Simulation summary

## zinc-blende gallium arsenide (No. 216), phosphorus atom occupying a gallium lattice site, defect charge +1, local symmetry Td
r²SCAN results
remark: the cell may be too small
average distance between the defect P and its 4 neighbouring As atoms in a supercell of 64 lattice sites sampled at a single k-point: 2.446 Å
total spin moment m_spin: 1 μB